Computed values

Calculations on hexagonal Fe6 Ge2 Si1 (P-62m, No. 189) with DFT-r2SCAN yield a DOS within ~0.2 eV of E_F of 0.349 states/eV per atom, a degree of spin polarisation around E_F of -54.10 %, a VRH shear modulus G of 66.65 GPa, a Hill Young's modulus E_H of 177.4 GPa, a stiffness matrix element C11 of 267.6 GPa and a stiffness matrix element C12 of 150.1 GPa.

With r²SCAN+rVV10, we obtain for orthorhombic Ta₂NbSi (tantalum niobium silicide) (Ama2, No. 40) ((010)-plane biaxial strain: +1%) a DOS within ~0.2 eV of E_F of 1.001 states/eV per atom, a strain-induced change in total energy of 2.887 meV atom⁻¹ and an average in-plane stress (tensile positive) of 2.981 GPa.